Within r2SCAN+rVV10, the (001) surface plane of ordered Mg0.25Zn0.75Te in P-4m2, #115 is found to have a surface formation energy of 0.53 J/m².
Within r2SCAN, Sr3Cu8Sn4 in P63mc is found to have an E_form of the lowest-energy stoichiometric antisite pair of 0.89 eV.